First-principles data

MgMnO2 (R-3m) was studied in PBE (remark: not the ground state), where its magnetic moment equals 1.25 μB/atom.
anatase (TiO2) (-3% biaxial strain in the (001) plane) was studied in PBEsol, where its lattice constant a equals 3.660 Å, its lattice constant c equals 10.05 Å, its density equals 3.939 g/cm³, its mean distance to the nearest neighbour equals 1.895 Å, its shortest distance from O to its first shell of neighbours equals 1.895 Å and its longest distance from O to its first shell of neighbours equals 2.023 Å. Experimentally, unstrained TiO2 (anatase, I41/amd) has a = 3.785, c = 9.514 Å and a density of 3.9 g/cm³.
Within PBEsol, ordered Sn0.25Si0.75O2 (C2) (remark: without LO-TO splitting) is found to have a highest zone-center phonon of 1161 cm-1.
TlAgNiF4 (I4mm) was studied in PBE, where its hole mass (harmonic mean over directions) equals 1.343 m_e and its largest spin moment on one atom equals 1.706 μB.
Within PBEsol+D3(BJ), AgInPBr (P2/m) is found to have a density of states within about 0.4 eV of the Fermi level of 0.282 states/eV per atom.
CoNi3Si8 (Pm-3m) (+0.8% biaxial strain in the (110) plane) was studied in SevenNet-0 (machine-learned potential), where its volume equals 13.3 Å³/atom.
Within LDA, Na4ZrCO6 (C2) (+1.5% biaxial strain in the (010) plane) is found to have a volume of 13.5 Å³/atom.
A two-dimensional (2D) nanosheet of PtZrTiS6 was studied in PW91, where its formation energy equals -1.09 eV/atom.